{"formula": "clean cobalt (0001) surface", "case": "ordered monolayer of the carboxylic acid C13H26O2 (R-COOH → RCOO* + ½ H2, R = dodecyl), 3.81 molecules/nm², 1 per cell", "xc": "BEEF-vdW on rev-vdW-DF2 geometries", "remark": "not checked against measurements; uncertain by about 0.2 μB", "change in slab spin moment due to the molecular overlayer (ferromagnetic state) [μB per molecule]": 0.0}